Simulation summary

DFT (r2SCAN) gives V2Co2Ir2ZnAl (P-4m2) an ωp of 2.13 eV, a Fermi velocity vF (rms) of 1.72 ×10⁵ m/s, a ρλ of 20.0 ×10⁻¹⁶ Ω m², a plasma frequency along the direction where it is lowest of 1.75 eV, a maximum plasma frequency of 2.30 eV and a ρ0λ along the best axis of 17.6 ×10⁻¹⁶ Ω m². DFT (r2SCAN) gives Ti2W (I4/mmm) an ωp of 4.94 eV, a Fermi velocity vF (rms) of 3.70 ×10⁵ m/s, a ρλ of 7.87 ×10⁻¹⁶ Ω m², a plasma frequency along the direction where it is lowest of 3.53 eV, a maximum plasma frequency of 5.51 eV and a ρ0λ along the best axis of 6.35 ×10⁻¹⁶ Ω m². DFT (r2SCAN) predicts that CaPdP (Pmc21) has an ωp of 0.35 eV, a Fermi velocity vF (rms) of 1.79 ×10⁵ m/s, a ρλ of 799 ×10⁻¹⁶ Ω m², a plasma frequency along the direction where it is lowest of 0.27 eV, a maximum plasma frequency of 0.46 eV and a ρ0λ along the best axis of 511 ×10⁻¹⁶ Ω m². DFT (r2SCAN) gives Y2Ag5Zn12 (R-3m) an ωp of 4.51 eV, a Fermi velocity vF (rms) of 6.25 ×10⁵ m/s, a ρλ of 16.3 ×10⁻¹⁶ Ω m², a plasma frequency along the direction where it is lowest of 4.32 eV, a maximum plasma frequency of 4.88 eV and a ρ0λ along the best axis of 14.2 ×10⁻¹⁶ Ω m². r2SCAN+rVV10 predicts that B1 ScSb has an ωp of 2.72 eV, a Fermi velocity vF (rms) of 7.06 ×10⁵ m/s and a ρλ of 47.6 ×10⁻¹⁶ Ω m². DFT (r2SCAN) gives Sc2Mo3Si4 (P21/c) an ωp of 1.45 eV, a Fermi velocity vF (rms) of 2.16 ×10⁵ m/s, a ρλ of 56.4 ×10⁻¹⁶ Ω m², a plasma frequency along the direction where it is lowest of 1.33 eV, a maximum plasma frequency of 1.57 eV and a ρ0λ along the best axis of 48.8 ×10⁻¹⁶ Ω m². r2SCAN+rVV10 predicts that LaPd3Bi3 (P63/m) has an ωp of 2.77 eV, a Fermi velocity vF (rms) of 3.35 ×10⁵ m/s, a ρλ of 23.0 ×10⁻¹⁶ Ω m², a plasma frequency along the direction where it is lowest of 2.48 eV, a maximum plasma frequency of 3.27 eV and a ρ0λ along the best axis of 16.3 ×10⁻¹⁶ Ω m². DFT (r2SCAN) predicts that Sc4CoGa (C2/c) has an ωp of 1.99 eV, a Fermi velocity vF (rms) of 2.16 ×10⁵ m/s, a ρλ of 28.5 ×10⁻¹⁶ Ω m², a plasma frequency along the direction where it is lowest of 1.82 eV, a maximum plasma frequency of 2.23 eV and a ρ0λ along the best axis of 23.7 ×10⁻¹⁶ Ω m². DFT (r2SCAN) gives Ti2IrPdAl2 (P-6m2) an ωp of 3.35 eV, a Fermi velocity vF (rms) of 2.87 ×10⁵ m/s, a ρλ of 14.3 ×10⁻¹⁶ Ω m², a plasma frequency along the direction where it is lowest of 3.26 eV, a maximum plasma frequency of 3.40 eV and a ρ0λ along the best axis of 12.4 ×10⁻¹⁶ Ω m². r2SCAN+rVV10 predicts that Sr8NiAg2 (C2/m) has an ωp of 1.80 eV, a Fermi velocity vF (rms) of 3.07 ×10⁵ m/s, a ρλ of 49.6 ×10⁻¹⁶ Ω m², a plasma frequency along the direction where it is lowest of 1.66 eV, a maximum plasma frequency of 1.91 eV and a ρ0λ along the best axis of 44.2 ×10⁻¹⁶ Ω m². DFT (r2SCAN) predicts that ZrCo2Al5 (I4/mmm) has an ωp of 3.30 eV, a Fermi velocity vF (rms) of 3.89 ×10⁵ m/s, a ρλ of 18.9 ×10⁻¹⁶ Ω m², a plasma frequency along the direction where it is lowest of 2.35 eV, a maximum plasma frequency of 3.68 eV and a ρ0λ along the best axis of 15.3 ×10⁻¹⁶ Ω m². DFT (r2SCAN) predicts that Sc2Rh5GeSi2 (P4/mbm) has an ωp of 4.04 eV, a Fermi velocity vF (rms) of 4.91 ×10⁵ m/s, a ρλ of 16.5 ×10⁻¹⁶ Ω m², a plasma frequency along the direction where it is lowest of 2.22 eV, a maximum plasma frequency of 6.25 eV and a ρ0λ along the best axis of 7.39 ×10⁻¹⁶ Ω m². r2SCAN+rVV10 gives Cd2InBi5 (Cm) an ωp of 3.94 eV, a Fermi velocity vF (rms) of 6.69 ×10⁵ m/s, a ρλ of 22.6 ×10⁻¹⁶ Ω m², a plasma frequency along the direction where it is lowest of 3.68 eV, a maximum plasma frequency of 4.07 eV and a ρ0λ along the best axis of 21.3 ×10⁻¹⁶ Ω m². DFT (r2SCAN) predicts that Sc2Ir3Ge (R-3m) has an ωp of 4.04 eV, a Fermi velocity vF (rms) of 4.05 ×10⁵ m/s, a ρλ of 13.1 ×10⁻¹⁶ Ω m², a plasma frequency along the direction where it is lowest of 3.25 eV, a maximum plasma frequency of 5.28 eV and a ρ0λ along the best axis of 8.21 ×10⁻¹⁶ Ω m². DFT (r2SCAN) gives Sc3ZrO (Cm) an ωp of 0.98 eV, a Fermi velocity vF (rms) of 1.08 ×10⁵ m/s, a ρλ of 59.9 ×10⁻¹⁶ Ω m², a plasma frequency along the direction where it is lowest of 0.91 eV, a maximum plasma frequency of 1.06 eV and a ρ0λ along the best axis of 52.3 ×10⁻¹⁶ Ω m². r2SCAN+U gives AgMnF5 (C2/c) an ωp of 1.87 eV, a Fermi velocity vF (rms) of 3.18 ×10⁵ m/s, a ρλ of 47.5 ×10⁻¹⁶ Ω m², a plasma frequency along the direction where it is lowest of 0.89 eV, a maximum plasma frequency of 2.53 eV and a ρ0λ along the best axis of 24.8 ×10⁻¹⁶ Ω m². r2SCAN+rVV10 gives AgBrCl (Cm) an ωp of 0.51 eV, a Fermi velocity vF (rms) of 1.21 ×10⁵ m/s, a ρλ of 256 ×10⁻¹⁶ Ω m², a plasma frequency along the direction where it is lowest of 0.12 eV, a maximum plasma frequency of 0.71 eV and a ρ0λ along the best axis of 137 ×10⁻¹⁶ Ω m². DFT (r2SCAN) predicts that Ta3W4 (I4/mmm) has an ωp of 6.67 eV, a Fermi velocity vF (rms) of 7.60 ×10⁵ m/s, a ρλ of 8.86 ×10⁻¹⁶ Ω m², a plasma frequency along the direction where it is lowest of 5.79 eV, a maximum plasma frequency of 7.07 eV and a ρ0λ along the best axis of 7.80 ×10⁻¹⁶ Ω m². r2SCAN+rVV10 predicts that LaMg2Sb2 (I4/mmm) has an ωp of 2.70 eV, a Fermi velocity vF (rms) of 4.85 ×10⁵ m/s, a ρλ of 33.8 ×10⁻¹⁶ Ω m², a plasma frequency along the direction where it is lowest of 2.15 eV, a maximum plasma frequency of 3.56 eV and a ρ0λ along the best axis of 20.9 ×10⁻¹⁶ Ω m². DFT (r2SCAN) predicts that Co2Ir (Immm) has an ωp of 6.40 eV, a Fermi velocity vF (rms) of 4.97 ×10⁵ m/s, a ρλ of 6.82 ×10⁻¹⁶ Ω m², a plasma frequency along the direction where it is lowest of 5.98 eV, a maximum plasma frequency of 6.91 eV and a ρ0λ along the best axis of 6.04 ×10⁻¹⁶ Ω m². DFT (r2SCAN) gives SrNi2GeN (Cmcm) an ωp of 2.96 eV, a Fermi velocity vF (rms) of 3.16 ×10⁵ m/s, a ρλ of 20.9 ×10⁻¹⁶ Ω m², a plasma frequency along the direction where it is lowest of 2.50 eV, a maximum plasma frequency of 3.33 eV and a ρ0λ along the best axis of 18.1 ×10⁻¹⁶ Ω m². r2SCAN+U gives HgPu2F7 (P-1) an ωp of 0.40 eV, a Fermi velocity vF (rms) of 0.39 ×10⁵ m/s, a ρλ of 127 ×10⁻¹⁶ Ω m², a plasma frequency along the direction where it is lowest of 0.14 eV, a maximum plasma frequency of 0.59 eV and a ρ0λ along the best axis of 59.7 ×10⁻¹⁶ Ω m². DFT (r2SCAN) predicts that CaSc5Ag6 (Immm) has an ωp of 4.29 eV, a Fermi velocity vF (rms) of 4.46 ×10⁵ m/s, a ρλ of 12.6 ×10⁻¹⁶ Ω m², a plasma frequency along the direction where it is lowest of 3.97 eV, a maximum plasma frequency of 4.55 eV and a ρ0λ along the best axis of 11.3 ×10⁻¹⁶ Ω m². DFT (r2SCAN) predicts that AlV4S8 (F-43m) has an ωp of 1.01 eV, a Fermi velocity vF (rms) of 1.69 ×10⁵ m/s, a ρλ of 87.0 ×10⁻¹⁶ Ω m² and a charge-current spin polarization Pj of -100 %. DFT (r2SCAN) predicts that Y2MnGaC (P4/mmm) has an ωp of 3.39 eV, a Fermi velocity vF (rms) of 4.58 ×10⁵ m/s, a ρλ of 21.0 ×10⁻¹⁶ Ω m², a plasma frequency along the direction where it is lowest of 2.89 eV, a maximum plasma frequency of 3.61 eV and a ρ0λ along the best axis of 19.2 ×10⁻¹⁶ Ω m². DFT (r2SCAN) predicts that MgPdPtCu (F-43m) has an ωp of 5.83 eV, a Fermi velocity vF (rms) of 9.92 ×10⁵ m/s and a ρλ of 14.5 ×10⁻¹⁶ Ω m². DFT (r2SCAN) gives YMg3Pd (P21/m) an ωp of 3.81 eV, a Fermi velocity vF (rms) of 5.25 ×10⁵ m/s, a ρλ of 19.2 ×10⁻¹⁶ Ω m², a plasma frequency along the direction where it is lowest of 3.53 eV, a maximum plasma frequency of 4.28 eV and a ρ0λ along the best axis of 15.8 ×10⁻¹⁶ Ω m². DFT (r2SCAN) predicts that Sc3In (Pm-3m) has an ωp of 2.71 eV, a Fermi velocity vF (rms) of 3.34 ×10⁵ m/s, a ρλ of 23.9 ×10⁻¹⁶ Ω m² and a charge-current spin polarization Pj of 42 %. DFT (r2SCAN) predicts that Pd5InSe (P4/mmm) has an ωp of 3.37 eV, a Fermi velocity vF (rms) of 3.84 ×10⁵ m/s, a ρλ of 19.1 ×10⁻¹⁶ Ω m², a plasma frequency along the direction where it is lowest of 3.26 eV, a maximum plasma frequency of 3.58 eV and a ρ0λ along the best axis of 18.7 ×10⁻¹⁶ Ω m². DFT (r2SCAN) gives K3Au5Pb (Imma) an ωp of 2.63 eV, a Fermi velocity vF (rms) of 5.94 ×10⁵ m/s, a ρλ of 45.0 ×10⁻¹⁶ Ω m², a plasma frequency along the direction where it is lowest of 1.81 eV, a maximum plasma frequency of 3.54 eV and a ρ0λ along the best axis of 25.6 ×10⁻¹⁶ Ω m². DFT (r2SCAN) predicts that Hf3Pt4Zn2 (C2/m) has an ωp of 3.27 eV, a Fermi velocity vF (rms) of 3.78 ×10⁵ m/s, a ρλ of 18.2 ×10⁻¹⁶ Ω m², a plasma frequency along the direction where it is lowest of 2.78 eV, a maximum plasma frequency of 3.78 eV and a ρ0λ along the best axis of 13.4 ×10⁻¹⁶ Ω m². DFT (r2SCAN) predicts that Sr2CaLa (P4mm) has an ωp of 1.80 eV, a Fermi velocity vF (rms) of 2.80 ×10⁵ m/s, a ρλ of 47.7 ×10⁻¹⁶ Ω m², a plasma frequency along the direction where it is lowest of 0.50 eV, a maximum plasma frequency of 2.18 eV and a ρ0λ along the best axis of 32.9 ×10⁻¹⁶ Ω m².